Computed values

We ran r2SCAN+U on Ni₂O₅Tl₂ (space group P4/mmm, no. 123) and found that its electrons per atom (filled shells, Tl 6s) is 1.2, its band centre from the Fermi level (filled shells, Tl 6s) is -4.58 eV, its electrons per atom (filled shells, Tl 6p) is 0.7, its band centre from the Fermi level (filled shells, Tl 6p) is -3.65 eV, its electrons per atom (filled shells, Ni 3d) is 8.1 and its band centre from the Fermi level (filled shells, Ni 3d) is -3.47 eV.
We ran r2SCAN on MgP4O11 (space group P21/c) and found that its energy above hull is 0.0 meV/atom, its cohesive energy is 5.31 eV/atom and its density is 2.58 g/cm³.
When CeO₁₀Pu₄ (space group I4/mmm, no. 139) is calculated with r2SCAN+U, the formation energy is -3.64 eV per atom.
When Cr₂GaO₈Rb (space group C2/m, no. 12) is calculated with r2SCAN, the mean Bader basin volume (Rb) is 26.1 Å³, the mean Bader basin volume (Ga) is 6.8 Å³, the mean Bader basin volume (Cr) is 7.3 Å³ and the mean Bader basin volume (O) is 16.4 Å³.
When CoNbZn₂ (space group F4̄3m, no. 216) is calculated with r2SCAN, the net magnetic moment is 0.00 μB per atom.
When Sn4Te3S (space group R-3m) is calculated with r2SCAN+rVV10, the volume is 29.6 Å³ per atom.
When GaF2 (space group C2/c) is calculated with r2SCAN, the energy above hull is 96 meV/atom, the cohesive energy is 4.02 eV/atom and the density is 4.47 g/cm³.
We ran r2SCAN on CsCl-type CaPd (space group Pm-3m) and found that its absorption of a small sphere in water (400 to 700 nm) is 39 μm²/μm³ and its absorption of a small sphere in water (700 to 1350 nm) is 3.6 μm²/μm³.
When GaSi₃Sr₂ (space group Pmm2, no. 25) is calculated with r2SCAN, the plasma frequency is 4.25 eV, the rms Fermi velocity is 6.41 ×10⁵ m/s, the resistivity times mean free path is 18.6 ×10⁻¹⁶ Ω m², the lowest plasma frequency is 2.82 eV, the highest plasma frequency is 5.46 eV and the resistivity times mean free path along best axis is 12.2 ×10⁻¹⁶ Ω m².
We ran r2SCAN on CaHfTiIr2 (space group I-4m2) and found that its states at the Fermi level per eV per atom of its element (Ca 3d) is 0.35, its states at the Fermi level per eV per atom of its element (Hf 5d) is 0.86, its states at the Fermi level per eV per atom of its element (Ti 3d) is 1.36 and its states at the Fermi level per eV per atom of its element (Ir 5d) is 0.20.
We ran r2SCAN+rVV10 on As₅Ba₈Cl (space group I4̄, no. 82) and found that its distance to the next valence band is 0.00 eV.
We ran r2SCAN on NbNi2Zn (space group Pmmn) and found that its log moment slope with log volume is 1.62 and its hydrostatic bulk modulus is 192 GPa.
We ran r2SCAN+rVV10 on BaRuSi (space group Cmcm, no. 63) and found that its permittivity at 633 nm (ε1) is 4.8 and its permittivity at 633 nm (ε2) is 7.7.
When CaPRu (space group P4/nmm, no. 129) is calculated with r2SCAN, the states at the Fermi level per eV per atom of its element (Ca 3d) is 0.75, the states at the Fermi level per eV per atom of its element (Ru 4d) is 0.60 and the states at the Fermi level per eV per atom of its element (P 3p) is 0.23.
We ran r2SCAN on BiBO₃ (bismuth orthoborate) (space group R3m, no. 160) and found that its formation energy is -1.94 eV per atom.
When ScPd3Ga (space group Cmcm) is calculated with r2SCAN, the states at the Fermi level per eV per atom of its element (Sc 3d) is 0.59, the states at the Fermi level per eV per atom of its element (Pd 4d) is 0.20, the states at the Fermi level per eV per atom of its element (Ga 4s) is 0.060 and the states at the Fermi level per eV per atom of its element (Ga 4p) is 0.52.